Simulation summary

the decomposition of surface-bound NHNH to 2 surface-bound NH fragments on the Rh(100) facet was studied in rev-vdW-DF2, where its length of the breaking N-N bond at the TS equals 2.06 Å, its transition-state imaginary-mode wavenumber with immobile slab atoms, sign dropped equals 426 cm⁻¹, its net QTAIM charge on the adsorbate in the transition state equals -0.75 e and its zero-point energy correction to the forward activation energy equals -0.12 eV.